Relaxed structures from a DFT study of a free-standing (110) film of 6 cation layers cut from rutile (P42/mnm) SnO2; 2×1 cell, bare, doped with 1 Ge for Sn per 43 Å² cell

They can include metastable forms, forms that only their symmetry keeps from distorting, and reference structures, such as a clean host or a free molecule. Many lattices were held, and may come from another functional. Learned potentials proposed many of the starting structures, and made any amorphous part.

A film (1 Ge, 48 O and 23 Sn atoms), relaxed in r2SCAN+rVV10:
72
Lattice="6.4011 0 0 0 6.7145 0 0 0 33.5" pbc="T T F"
O 3.196 3.332 6.982
O 6.396 3.332 6.982
Sn 1.596 3.336 8.149
Sn 4.796 3.336 8.149
O 1.595 1.225 8.226
O 4.796 1.225 8.226
O 1.595 5.447 8.224
O 4.796 5.447 8.224
Sn 3.196 6.694 8.495
Sn 6.396 6.694 8.495
O 3.196 3.338 9.602
O 6.396 3.338 9.602
O 3.195 6.698 10.481
O 6.396 6.698 10.481
Sn 3.195 3.342 11.631
Sn 6.396 3.342 11.631
O 1.595 2.025 11.713
O 4.795 2.025 11.713
O 1.595 4.66 11.709
O 4.795 4.66 11.709
Sn 1.595 6.7 11.813
Sn 4.796 6.7 11.813
O 3.195 6.7 13.082
O 6.396 6.7 13.082
O 3.195 3.35 13.718
O 6.396 3.35 13.718
Sn 1.595 3.351 15.019
Sn 4.796 3.351 15.019
O 1.595 1.296 15.091
O 4.796 1.296 15.091
O 1.595 5.405 15.096
O 4.796 5.405 15.096
Sn 3.195 6.708 15.138
Sn 6.396 6.708 15.138
O 3.195 3.35 16.337
O 6.396 3.35 16.337
O 3.196 0 17.178
O 6.396 0 17.177
O 1.594 2.055 18.426
O 4.797 2.055 18.426
Sn 3.195 3.358 18.381
Sn 6.396 3.358 18.383
O 1.594 4.66 18.421
O 4.797 4.66 18.421
Sn 1.595 0 18.491
Sn 4.796 0 18.491
O 3.196 0.002 19.788
O 6.396 0.002 19.786
O 3.196 3.365 20.437
O 6.396 3.366 20.453
Sn 1.597 3.366 21.716
Sn 4.794 3.366 21.716
O 1.594 1.328 21.787
O 4.797 1.328 21.787
O 1.594 5.404 21.79
O 4.797 5.404 21.79
Sn 3.196 0.009 21.867
Sn 6.396 0.009 21.862
O 3.196 3.367 23.033
O 6.396 3.368 23.082
O 3.196 0.012 23.889
O 6.396 0.013 23.874
Ge 6.396 3.371 24.886
Sn 3.195 3.372 25.016
O 1.476 2.168 25.193
O 4.915 2.168 25.193
O 1.476 4.575 25.194
O 4.915 4.575 25.195
Sn 1.566 0.015 25.321
Sn 4.825 0.015 25.321
O 3.196 0.021 26.462
O 6.396 0.019 26.518

A film (1 Ge, 48 O and 23 Sn atoms), relaxed in r2SCAN+rVV10:
72
Lattice="6.4011 0 0 0 6.7145 0 0 0 33.4" pbc="T T F"
O 0.003 3.335 6.991
O 3.203 3.335 6.991
O 1.603 1.227 8.238
O 4.804 1.227 8.238
Sn 1.603 3.338 8.158
Sn 4.803 3.338 8.157
O 1.603 5.449 8.237
O 4.804 5.449 8.237
Sn 0.003 6.696 8.51
Sn 3.203 6.696 8.51
O 0.003 3.34 9.611
O 3.204 3.34 9.611
O 0.003 6.699 10.496
O 3.204 6.699 10.496
Sn 0.003 3.342 11.639
Sn 3.204 3.342 11.639
O 1.603 2.025 11.723
O 4.804 2.025 11.724
O 1.603 4.66 11.721
O 4.804 4.66 11.722
Sn 1.603 6.7 11.829
Sn 4.804 6.7 11.83
O 0.004 6.7 13.099
O 3.203 6.7 13.099
O 0.004 3.346 13.726
O 3.203 3.346 13.726
Sn 1.603 3.347 15.026
Sn 4.804 3.347 15.024
O 1.604 1.292 15.109
O 4.804 1.292 15.106
O 1.604 5.401 15.112
O 4.804 5.401 15.109
Sn 0.003 6.704 15.158
Sn 3.204 6.704 15.158
O 0.002 3.346 16.342
O 3.205 3.346 16.342
O -0.001 6.707 17.199
O 3.207 6.707 17.199
O 1.603 2.047 18.429
O 4.804 2.047 18.438
Sn 0.003 3.35 18.383
Sn 3.203 3.35 18.383
O 1.603 4.653 18.426
O 4.804 4.652 18.435
Sn 1.603 6.707 18.509
Sn 4.804 6.707 18.523
O 0.01 6.706 19.815
O 3.196 6.706 19.815
O 0.01 3.352 20.442
O 3.195 3.352 20.442
Sn 1.602 3.352 21.717
Sn 4.803 3.351 21.705
O 4.803 1.316 21.783
O 4.803 5.387 21.785
O 1.603 1.307 21.853
O 1.603 5.396 21.856
Sn 3.212 6.709 21.902
Sn 6.395 6.709 21.902
O 0 3.351 23.044
O 3.203 3.351 23.044
O 3.286 6.711 23.934
O 6.319 6.711 23.933
Sn 3.217 3.353 25.03
Sn 6.383 3.353 25.03
O 1.599 2.104 25.317
O 4.8 2.059 25.276
O 1.599 4.604 25.315
O 4.8 4.649 25.273
Sn 1.598 6.711 25.339
Ge 4.798 6.71 25.332
O 3.331 6.711 26.409
O 6.265 6.711 26.408

A film (1 Ge, 48 O and 23 Sn atoms), relaxed in r2SCAN+rVV10:
72
Lattice="6.4011 0 0 0 6.7145 0 0 0 33.5" pbc="T T F"
O 3.2 3.336 7.008
O 6.4 3.336 7.008
O 1.599 1.229 8.249
Sn 1.599 3.34 8.174
Sn 4.8 3.34 8.175
O 1.599 5.451 8.246
O 4.8 5.451 8.248
O 4.8 1.229 8.25
Sn 3.199 6.697 8.516
Sn 6.4 6.697 8.516
O 0 3.343 9.628
O 3.198 3.343 9.628
O 0 6.702 10.502
O 3.198 6.702 10.502
O 1.599 2.029 11.741
O 4.799 2.029 11.733
Sn 3.2 3.346 11.658
Sn 6.399 3.346 11.658
O 1.599 4.663 11.737
O 4.799 4.664 11.73
Sn 1.599 6.704 11.835
Sn 4.799 6.704 11.831
O 3.201 6.704 13.101
O 6.398 6.704 13.101
O 3.205 3.353 13.744
O 6.394 3.353 13.744
Sn 1.599 3.354 15.035
O 1.599 1.299 15.103
O 4.799 1.298 15.118
Sn 4.799 3.354 15.056
O 1.599 5.408 15.108
O 4.799 5.409 15.123
Sn 0 6.711 15.154
Sn 3.198 6.711 15.154
O 0.011 3.353 16.363
O 3.187 3.353 16.363
O 0.015 0.001 17.192
O 3.183 0.001 17.192
O 4.799 2.047 18.388
Sn 3.212 3.358 18.41
Sn 6.387 3.358 18.41
O 4.8 4.669 18.384
Sn 1.599 0.001 18.517
Sn 4.8 0.001 18.487
O 1.599 2.066 18.509
O 1.599 4.651 18.506
O 3.21 0.001 19.792
O 6.389 0.001 19.792
O 3.32 3.362 20.477
O 6.279 3.362 20.477
Sn 1.599 3.363 21.656
Ge 4.799 3.362 21.683
O 1.599 1.327 21.778
O 4.799 1.4 21.767
O 4.799 5.325 21.769
O 1.599 5.398 21.781
Sn 3.221 0.005 21.859
Sn 6.378 0.005 21.859
O 3.304 3.364 22.931
O 6.294 3.364 22.931
O 3.213 0.009 23.877
O 6.385 0.009 23.877
Sn 3.214 3.37 24.92
Sn 6.385 3.371 24.92
O 1.599 2.126 25.151
O 1.599 4.615 25.157
Sn 1.599 0.014 25.31
Sn 4.799 0.014 25.342
O 4.799 2.122 25.254
O 4.799 4.62 25.257
O 0.011 0.019 26.492
O 3.187 0.019 26.492

A film (1 Ge, 48 O and 23 Sn atoms), relaxed in r2SCAN+rVV10:
72
Lattice="6.4011 0 0 0 6.7145 0 0 0 33.4" pbc="T T F"
O 3.196 3.333 6.981
O 6.396 3.333 6.981
Sn 1.596 3.336 8.148
Sn 4.796 3.336 8.148
O 1.596 1.225 8.234
O 4.796 1.225 8.234
O 1.596 5.447 8.234
O 4.796 5.447 8.234
Sn 3.196 6.694 8.509
Sn 6.397 6.694 8.509
O 3.196 3.337 9.602
O 6.397 3.337 9.602
O 3.197 6.699 10.496
O 6.397 6.699 10.496
Sn 3.197 3.342 11.629
Sn 6.398 3.342 11.629
O 1.597 2.025 11.719
O 4.797 2.024 11.719
O 1.597 4.659 11.713
O 4.797 4.659 11.713
Sn 1.597 6.699 11.831
Sn 4.797 6.699 11.831
O 3.197 6.698 13.103
O 6.398 6.698 13.099
O 3.197 3.348 13.716
O 6.398 3.347 13.715
Sn 1.597 3.347 15.012
Sn 4.797 3.347 15.012
O 1.595 1.292 15.106
O 4.799 1.292 15.106
O 1.595 5.402 15.112
O 4.799 5.402 15.112
Sn 3.197 6.705 15.169
Sn 6.398 6.705 15.162
O 3.198 3.346 16.327
O 6.398 3.346 16.326
O 3.198 6.71 17.207
O 6.398 6.71 17.213
O 1.598 2.048 18.42
O 4.797 2.048 18.42
Sn 3.198 3.352 18.365
Sn 6.398 3.352 18.359
O 1.598 4.656 18.417
O 4.797 4.656 18.417
Sn 1.587 6.71 18.53
Sn 4.808 6.709 18.53
O 3.198 6.709 19.794
O 6.398 6.71 19.874
O 3.198 3.355 20.428
O 6.399 3.356 20.398
Sn 1.575 3.356 21.674
Sn 4.821 3.356 21.675
O 1.507 1.271 21.769
O 4.889 1.271 21.769
O 1.507 5.44 21.771
O 4.889 5.44 21.771
Sn 3.198 6.713 21.833
Ge 6.399 6.713 21.842
O 3.199 3.357 22.985
O 6.399 3.357 23.009
O 6.399 0 23.724
O 3.199 6.714 23.833
Sn 3.2 3.36 24.975
Sn 6.4 3.36 24.982
Sn 1.601 0.003 25.239
Sn 4.798 0.003 25.239
O 1.6 2.113 25.23
O 4.799 2.113 25.231
O 1.6 4.607 25.236
O 4.799 4.608 25.235
O 3.2 0.008 26.419
O 6.4 0.008 26.388

A film (1 Ge, 48 O and 23 Sn atoms), relaxed in r2SCAN+rVV10:
72
Lattice="6.4011 0 0 0 6.7145 0 0 0 33.5" pbc="T T F"
O 0.011 3.346 7.023
O 3.211 3.346 7.023
Sn 1.611 3.351 8.189
Sn 4.811 3.351 8.189
O 1.61 1.241 8.306
O 4.813 1.241 8.306
O 1.61 5.461 8.302
O 4.813 5.461 8.302
Sn 0.011 6.709 8.579
Sn 3.211 6.708 8.587
O 0.011 3.354 9.639
O 3.211 3.354 9.641
O 0.011 6.713 10.571
O 3.212 6.712 10.568
Sn 0.011 3.356 11.658
Sn 3.212 3.356 11.663
O 1.612 2.037 11.757
O 4.811 2.037 11.757
O 1.612 4.675 11.755
O 4.812 4.675 11.755
Sn 1.6 6.713 11.904
Sn 4.823 6.713 11.904
O 3.212 6.714 13.136
O 0.011 0 13.215
O 0.011 3.36 13.721
O 3.211 3.36 13.75
Sn 1.588 3.36 15.024
Sn 4.835 3.36 15.024
Ge 0.011 0.003 15.149
O 1.515 1.259 15.107
O 4.908 1.259 15.106
O 1.515 5.461 15.109
O 4.908 5.461 15.109
Sn 3.211 0.003 15.152
O 0.011 3.36 16.339
O 3.211 3.361 16.313
O 0.011 0.007 17.06
O 3.211 0.008 17.156
Sn 1.601 0.008 18.431
Sn 4.821 0.008 18.431
O 1.611 2.062 18.393
O 4.811 2.061 18.393
Sn 0.011 3.365 18.357
Sn 3.211 3.365 18.354
O 1.612 4.669 18.39
O 4.811 4.669 18.39
O 0.011 0.009 19.729
O 3.212 0.009 19.74
O 0.011 3.371 20.403
O 3.212 3.371 20.403
Sn 1.611 3.372 21.667
Sn 4.812 3.372 21.668
Sn 0.011 0.014 21.829
Sn 3.211 0.014 21.821
O 1.608 1.332 21.752
O 4.815 1.332 21.752
O 1.608 5.412 21.754
O 4.814 5.412 21.754
O 0.011 3.373 22.997
O 3.212 3.373 22.996
O 0.011 0.017 23.859
O 3.211 0.017 23.854
Sn 0.01 3.377 24.982
Sn 3.211 3.377 24.981
O 1.611 2.131 25.243
O 4.811 2.131 25.243
O 1.611 4.624 25.246
O 4.811 4.624 25.246
Sn 1.611 0.02 25.31
Sn 4.811 0.02 25.31
O 0.01 0.025 26.477
O 3.211 0.025 26.477

A film (1 Ge, 48 O and 23 Sn atoms), relaxed in r2SCAN+rVV10:
72
Lattice="6.4011 0 0 0 6.7145 0 0 0 33.5" pbc="T T F"
O 0.005 3.342 7.015
O 3.203 3.343 7.015
Sn 1.604 3.347 8.183
Sn 4.805 3.347 8.18
O 1.604 1.237 8.281
O 4.804 1.237 8.274
O 1.604 5.458 8.276
O 4.805 5.458 8.269
Sn 0.003 6.705 8.55
Sn 3.205 6.705 8.55
O 0.001 3.351 9.636
O 3.207 3.351 9.636
O 3.211 6.709 10.536
O 6.399 6.709 10.536
O 1.604 2.035 11.743
Sn 0.005 3.353 11.661
Sn 3.203 3.353 11.661
O 1.604 4.671 11.741
O 4.805 2.037 11.761
O 4.805 4.67 11.76
Sn 1.604 6.71 11.861
Sn 4.805 6.71 11.883
O 0.015 6.711 13.142
O 3.193 6.711 13.142
O 0.018 3.358 13.746
O 3.191 3.358 13.746
Sn 4.805 3.358 15.025
O 4.805 1.309 15.097
Sn 1.605 3.358 15.057
O 4.805 5.408 15.1
Sn 3.216 0.001 15.208
Sn 6.394 0.001 15.208
O 1.604 1.297 15.195
O 1.604 5.419 15.197
O 3.217 3.359 16.351
O 6.394 3.359 16.351
O 3.313 0.005 17.257
O 6.297 0.005 17.257
O 4.805 1.99 18.435
O 1.605 2.057 18.428
Sn 3.227 3.362 18.381
Sn 6.384 3.363 18.381
O 1.605 4.669 18.424
O 4.805 4.736 18.432
Sn 1.605 0.005 18.512
Ge 4.805 0.004 18.493
O 3.323 0.007 19.73
O 6.288 0.006 19.73
O 3.216 3.37 20.425
O 6.395 3.37 20.425
O 1.605 1.32 21.698
Sn 1.605 3.371 21.669
Sn 4.806 3.371 21.699
O 1.605 5.422 21.701
Sn 3.217 0.014 21.829
Sn 6.394 0.014 21.829
O 4.806 1.34 21.816
O 4.805 5.403 21.82
O 0.023 3.373 23.014
O 3.187 3.373 23.014
O 0.019 0.018 23.863
O 3.191 0.018 23.863
Sn 0.007 3.379 25
Sn 3.203 3.379 25
Sn 1.605 0.022 25.326
Sn 4.806 0.022 25.31
O 1.605 2.133 25.271
O 4.806 2.133 25.25
O 1.605 4.626 25.274
O 4.806 4.625 25.254
O 0 0.027 26.485
O 3.211 0.026 26.485
